Calculations on a neutral Si-on-Ge antisite in GeSi5 (space group Cmc21) (36-atom cell) with GFN1-xTB (tight binding) yield a calculated widest band gap in the vicinity of the Fermi level of 0.381 eV and a calculated E_gap (HOMO-LUMO) of 0.381 eV.
With DFT (r2SCAN), we obtain for the As_Se defect (4-fold site) in ZrSe2 (space group P21/c) (1 out of 16) an energy of substitution of 1.94 eV.